Calculated properties

- cubic diamond (carbon), substitutional Zn (Zn_C), total magnetic moment 2 μB for q = 0 and 1 μB for q = -1: HISS (remark: the spin is unsure; such values missed their lab check) emission width at 0 K (electron capture at charge 0) 0.27 eV, emission width at 0 K (hole capture at charge -1) 0.26 eV
- wurtzite AlN (P63mc), B on Al's site next to interstitial H, net spin 0 μB at charge +1 and 1 μB at charge 0: HSE06 (remark: one charge is never the lowest (negative U); such values missed their lab check) emission width at 0 K (hole capture at charge 0) 0.80 eV
- ordered Hf0.5Zr0.5O2 (Pc, no. 7), H–F defect pair (H_i–F_O), at an O site coordinated by 1 Hf and 2 Zr (mean distance 2.11 Å), magnetic moment 1 μB in charge state -1 and 0 μB in charge state -2: r2SCAN (remark: one charge is never the lowest (negative U); one vibration describes it poorly; the host also self-traps holes; such values missed their lab check) emission width at 0 K (hole capture at charge -2) 0.43 eV
- α-alumina (R-3c, no. 167), vacancy–C defect pair (Va_O–C_O), total magnetic moment 1 μB for q = +3 and 0 μB for q = +2: r2SCAN (remark: it has rearranged away from the named sites; one charge is never the lowest (negative U); such values missed their lab check) emission width at 0 K (electron capture at charge +3) 0.79 eV
- argutite (germanium dioxide), Hg replacing Ge (Hg_Ge), total magnetic moment 1 μB for q = +1 and 2 μB for q = 0: HISS (remark: such values missed their lab check) emission width at 0 K (electron capture at charge +1) 0.70 eV
- ferroelectric orthorhombic hafnium oxide, N replacing O (N_O), 3-fold Hf-coordinated O site, mean distance 2.10 Å, total magnetic moment 1 μB for q = 0 and 0 μB for q = -1, metastable configuration for q = -1: DD-r2SCAN (remark: such values missed their lab check) emission width at 0 K (electron capture at charge 0) 0.53 eV, emission width at 0 K (hole capture at charge -1) 0.54 eV
- diamond cubic silicon (Fd-3m, no. 227), Fe–C defect pair (Fe_i–C_Si), spin magnetic moments of 3 and 2 μB in charge states +1 and 0, respectively, metastable in charge state +1: DD-r2SCAN (remark: the pair isn't bound at some charges; such values missed their lab check) emission width at 0 K (electron capture at charge +1) 0.12 eV, emission width at 0 K (hole capture at charge 0) 0.12 eV
- cubic yttrium oxide, vacant Y site (Va_Y), on Y bonded to 6 O at 2.28 Å on average, magnetization 1 μB per cell at charge 0 and 0 μB per cell at charge -1: DD-r2SCAN (remark: one charge is never the lowest (negative U); the host also self-traps holes; such values missed their lab check) emission width at 0 K (hole capture at charge -1) 0.59 eV
- MgO (magnesium oxide) (Fm-3m, no. 225), Ge replacing Mg (Ge_Mg), total magnetic moment 1 μB for q = +1 and 0 μB for q = 0: DD-r2SCAN (remark: one charge is never the lowest (negative U); such values missed their lab check) emission width at 0 K (electron capture at charge +1) 0.78 eV, emission width at 0 K (hole capture at charge 0) 0.72 eV
- hexagonal lanthanum oxide (P-3m1, no. 164), Sn replacing La (Sn_La), spin magnetic moments of 0 and 1 μB in charge states +1 and 0, respectively, metastable in charge state 0: DD-r2SCAN (remark: one charge is never the lowest (negative U); one vibration describes it poorly; the host also self-traps holes; such values missed their lab check) emission width at 0 K (hole capture at charge 0) 0.42 eV
- zinc-blende gallium phosphide, vanadium replacing Ga, total magnetic moment 2 μB for q = 0 and 3 μB for q = -1: HSE06 (remark: such values missed their lab check) emission width at 0 K (electron capture at charge 0) 0.15 eV, emission width at 0 K (hole capture at charge -1) 0.16 eV
- monoclinic gallium oxide, vacancy–Zr defect pair (Va_Ga–Zr_Ga), occupying the Ga(4 O, mean 1.84 Å) and Ga(6 O, mean 2.00 Å) sites, net magnetization 1 μB in charge state -1 and 0 μB in charge state -2, metastable configuration in charge states -1 and -2: HSE06 (remark: one charge is never the lowest (negative U); the host also self-traps holes; such values missed their lab check) emission width at 0 K (hole capture at charge -2) 0.54 eV
- beta-Si3N4 (P63/m), Si on N's site next to interstitial H, on the N site with 3 Si neighbours at a mean 1.73 Å, net spin 0 μB at charge +2 and 1 μB at charge +1, in a metastable form at charge +1: HSE06 (remark: one charge is never the lowest (negative U); the pair isn't bound at some charges; such values missed their lab check) emission width at 0 K (electron capture at charge +2) 0.53 eV, emission width at 0 K (hole capture at charge +1) 0.64 eV
- alpha-germanium, O–vacancy defect pair (O_i–Va_Ge), total magnetic moment 1 μB for q = -1 and 0 μB for q = -2: HISS (remark: such values missed their lab check) emission width at 0 K (electron capture at charge -1) 0.10 eV, emission width at 0 K (hole capture at charge -2) 0.11 eV
- CuAu-I ordered In0.5Ga0.5As, Ti replacing Ga (Ti_Ga), total magnetic moment 0 μB for q = +1 and 1 μB for q = 0: r2SCAN (remark: one charge would lose its carrier to a band; such values missed their lab check) emission width at 0 K (hole capture at charge 0) 0.12 eV
- 4H-silicon carbide, Mg–Mg defect pair (Mg_Si–Mg_Si), hk configuration on the Si sublattice, M = 2 μB (q = 0) and 3 μB (q = -1), metastable geometry in the -1 charge state: HISS (remark: the spin is unsure; may be a broken-symmetry spin state; such values missed their lab check) emission width at 0 K (electron capture at charge 0) 0.43 eV, emission width at 0 K (hole capture at charge -1) 0.41 eV
- wurtzite GaN (P63mc), S on N's site next to a vacancy of N, net spin 0 μB at charge +2 and 1 μB at charge +1: HISS (remark: the pair isn't bound at some charges; such values missed their lab check) emission width at 0 K (hole capture at charge +1) 0.41 eV
- cubic indium oxide, Re replacing In (Re_In), 6-fold O-coordinated In site, mean distance 2.18 Å, total magnetic moment 2 μB for q = +2 and 3 μB for q = +1, metastable configuration for q = +2: HISS (remark: the host also self-traps holes; such values missed their lab check) emission width at 0 K (hole capture at charge +1) 0.52 eV
- c-boron nitride, C replacing N (C_N), total magnetic moment 0 μB for q = +1 and 1 μB for q = 0: HISS (remark: such values missed their lab check) emission width at 0 K (electron capture at charge +1) 0.80 eV
- wurtzite beryllium oxide, vacant Be site (Va_Be), total magnetic moment 2 μB for q = 0 and 1 μB for q = -1: HSE06 (remark: such values missed their lab check) emission width at 0 K (electron capture at charge 0) 0.65 eV
- monoclinic zirconia (P21/c, no. 14), N replacing O (N_O), 3-fold Zr-coordinated O site, mean distance 2.09 Å, total magnetic moment 1 μB for q = 0 and 0 μB for q = -1, metastable configuration for q = -1: HISS (remark: one charge is never the lowest (negative U); such values missed their lab check) emission width at 0 K (electron capture at charge 0) 0.58 eV